DFT results

Q: What does DFT-r2SCAN give for a germanium-for-aluminum substitution in hexagonal Ti2AlC (P63/mmc) (remark: not checked against measurements)?
A: The defect formation energy of dissolved Ge, chemical potentials fixed by bulk Ge and bulk Al is -0.48 eV.

Q: What does r2SCAN+rVV10 give for the reaction O-Ga(NMe2)2* + NH3 → O-Ga(NH2)(NMe2)* + HNMe2 (co-reactant's ligand exchange; following O-H* + Ga(NMe2)3 → O-Ga(NMe2)2* + HNMe2; the grafted Ga is bonded to one O and one OH of the surface) on α-cristobalite SiO2(101) at a hydroxyl coverage of 4.9 nm⁻² (one OH per silanol Si) (1.63 nm² surface cell) (remark: not checked against measurements)?
A: The E(separated products) − E(separated reactants) is 0.61 eV, the ΔE_rxn (separated reactants → separated products, best site found) is 0.02 eV, the reaction energy ΔEr before product desorption, referenced to the separated reactants is -0.90 eV and the energy of desorption of the volatile reaction product is 1.51 eV.

Task: estimate the harmonic transition-state theory on optB88-vdW//rev-vdW-DF2 result for ZrBr4(ads) → ZrBr3(ads) + Br(ads) on Al-terminated D023-ZrAl3(110) (remark: the same calculation in rev-vdW-DF2 missed its lab check on barriers).
Answer: 200 °C forward rate constant, log10(k/s⁻¹) 5.0, 300 °C forward rate constant, log10(k/s⁻¹) 6.4, 400 °C forward rate constant, log10(k/s⁻¹) 7.4, log10 of the reverse reaction rate per site in s⁻¹ at unit coverages and 300 °C 8.6 and log10 γ at 300 °C, γ = reaction probability per gas-surface collision 0.0

Q: What does r2SCAN on HSE06 geometries give for a defect pair of a hafnium-for-gallium substitution and a missing gallium atom in β-Ga2O3 (charge -1, spin 1/2, on the Ga site with 4 O at a mean 1.84 Å and the Ga site with 4 O at a mean 1.84 Å, about Cs symmetry, nucleus: Ga with 6 O at 1.93 to 2.11 Å, 1.99 Å from the atom with the most spin, mean of 2 alike) (remark: this charge is never the stable one)?
A: The CQ(⁶⁹Ga) is 10.2 MHz and the Voronoi spin population of the atom is -0.008 electrons.

Task: estimate the ωB97M-V/SMD//B3LYP-D4 result for TS1 for Sc–O cleavage by HCl in the Sc2O3 cluster model Sc(OH)F(H2O)-OSc(OH)2(H2O) in aqueous solution (3 further explicit waters, etchant at 1 mol/L, its parts already together, a path on which the metal first binds the new group; at this point: Sc-Cl forms).
Answer: Wiberg bond order between the central Sc and the leaving O 0.43 and Wiberg index for the partially formed Sc-Cl bond 0.19

Q: What does DD-r2SCAN give for a defect pair of an aluminum-for-gallium substitution and interstitial hydrogen in α-GaN (net spin moment: 1 μB for charge 0, 0 μB for charge -1) (remark: one charge is never the lowest (negative U); the pair isn't bound at some charges; such barriers missed their lab check, and real ones can be far lower)?
A: The classical e⁻ capture barrier (CCD curve crossing, q_initial = 0) is 0.03 eV, the Eb (Marcus), electron capture, q = 0 is 0.05 eV and the Marcus barrier for hole capture in charge state -1 is 0.25 eV.

Q: What does HSE06 on r2SCAN geometries give for an O atom (bonded to 2 In and 1 Ga; 3.91 Å from the defect) at interstitial H (charge -1; as H on metal; nearest metals In at 1.8 Å, In at 2.1 Å, In at 2.8 Å, In at 2.9 Å and In at 3.5 Å) in amorphous oxide of In and Ga in the atomic ratio 3:1 (remark: such values missed their lab check; a learned potential made the glass; usually not the lowest form at this charge)?
A: The ¹⁷O QCC (C_Q) is 5.76 MHz.

Task: estimate the harmonic transition-state theory on r2SCAN+rVV10//rev-vdW-DF2 result for the reaction AlH2* → AlH* + H* on Al-terminated NiAl(100) (remark: the same calculation in rev-vdW-DF2 missed its lab check on barriers).
Answer: 200 °C forward rate constant, log10(k/s⁻¹) 9.1, 300 °C forward rate constant, log10(k/s⁻¹) 9.7, 400 °C forward rate constant, log10(k/s⁻¹) 10.2 and log10 of the reverse reaction rate per site in s⁻¹ at unit coverages and 300 °C 7.3

Task: estimate the LC-ωPBE-D3(BJ)/SMD//B3LYP-D4 result for the aqueous cleavage of the Sn-O bond of Sn(OH)-OSnOH (a cluster model of SnO) by acid hydrolysis with H3O⁺ (3 further explicit waters, etchant at 1 mol/L, hydrolysis) (remark: this method missed its lab check; the change with temperature is unreliable; rough, as its top isn't a saddle; the metal has fewer neighbors than in many solids, so may react far more easily than its film; the metal may hold too few waters; ωB97M-V's barriers on metals are below measured ones; forms with a further bridge, which can be much lower, were left out).
Answer: log10 k (Eyring, per bond, k in s⁻¹, 80 °C, 1 M etchant) 7.4 and log10 k (Eyring, per bond, k in s⁻¹, 160 °C, 1 M etchant) 8.4

Task: estimate the r2SCAN molecular dynamics result for the recoil ejection of ZrF from the surface of monoclinic-phase ZrO2 (-111), bare prior to replacing O with 2 F (10.5 per square nanometre) (single trajectory, E_recoil = 19.78 eV, ZrF with its bridging ligands kicked collectively along the outward normal, 3 Zr–O + 4 Zr–F + 1 F–Zr bonds to the surface, Zr depth 4.33 Å below the top atom, cell area 1.33 nm², 0 K, leaving fragment = kicked atoms + ligands still attached − any lost) (remark: may be off, as the trajectory didn't conserve energy well).
Answer: drag-back force on the escaping fragment at 84.69 fs 3.11 eV/Å, drag-back force on the escaping fragment at 101.42 fs 4.79 eV/Å, drag-back force on the escaping fragment at 123.56 fs 3.07 eV/Å, drag-back force on the escaping fragment at 160.08 fs -0.17 eV/Å, drag-back force on the escaping fragment at 193.18 fs 0.78 eV/Å and drag-back force on the escaping fragment at 231.7 fs 1.50 eV/Å

Task: estimate the harmonic transition-state theory on optB88-vdW//rev-vdW-DF2 result for the reaction Co(CO)3(NO)* → Co(CO)2(NO)* + CO* on Si-terminated CoSi2(111) precovered with 5.4 CH3 per nm² (1.12 nm² cell) (remark: the same calculation in rev-vdW-DF2 missed its lab check on clean surfaces' barriers; the surface itself rearranges; any barrier to entering the layer is left out; may be too fast, as any rise to the separated fragments isn't counted).
Answer: log10(reaction probability per collision from the gas) at 300 °C, site blocking by the layer ignored -2.2

Q: What does harmonic transition-state theory on optB88-vdW//rev-vdW-DF2 give for SiH2I2* → SiHI2* + H* on F-precovered, Si-terminated NbSi2(10-12) (16.3 F/nm²) (1.53 nm² surface supercell) (remark: the same calculation in rev-vdW-DF2 missed its lab check on clean surfaces' barriers; the surface itself rearranges; it may split as it lands; the layer has a lower arrangement that the search missed; the layer rearranges into a higher form than its reference, and a lower one may exist; may include a further rebuilding of the surface; only an estimate, as no saddle converged)?
A: The 200 °C forward rate constant, log10(k/s⁻¹) is -9.9, the 300 °C forward rate constant, log10(k/s⁻¹) is -5.9 and the 400 °C forward rate constant, log10(k/s⁻¹) is -3.1.